Computed values

AgHf2TeO8 in Cmmm | r²SCAN | average atomic basin volume of silver from Bader analysis 14.5 Å3 | average atomic basin volume of hafnium from Bader analysis 10.3 Å3 | average atomic basin volume of tellurium from Bader analysis 8.2 Å3 | average atomic basin volume of oxygen from Bader analysis 13.1 Å3